First-principles data

HISS run on O-deficient site (V_O) with added H close to the a-SiO2/a-InGaZnO4 interface, 0.8 Å into the a-InGaZnO4 from interface 1 (remark: one site in one model; a lower structure may be missing; the passivant doesn't stay bonded at the defect; not checked against measurements) finished: binding energy (positive if bound) relative to a free H atom (Fermi level at the CBM of amorphous InGaZnO4) = 3.10 eV
HSE06 run on Si vacancy with added H near the interface of SiO2 on Si(001) (model 3), d_int = 3.4 Å (in Si, from interface #1) (remark: one site in one model; includes a wider rearrangement of the stack; not checked against measurements) finished: binding energy (positive if bound) relative to a free H atom (charge -1 before and after) = 3.05 eV, binding energy (positive if bound) relative to a free H atom (charge -2 before and after) = 2.83 eV, binding energy (positive if bound) relative to a free H atom (Fermi level at the CBM of Si) = 3.05 eV
r2SCAN run on substitutional Sn on an In site with added H near the amorphous Al2O3/amorphous In3GaZn2O8 interface, 2.4 Å into the a-In3GaZn2O8 from interface 1 (remark: one site in one model; not checked against measurements) finished: binding energy (positive if bound) relative to a free H atom (Fermi level at the VBM of amorphous In3GaZn2O8) = 4.42 eV, binding energy (positive if bound) relative to a free H atom (Fermi level at mid-gap of amorphous In3GaZn2O8) = 3.83 eV, binding energy (positive if bound) relative to a free H atom (Fermi level at the CBM of amorphous In3GaZn2O8) = 3.24 eV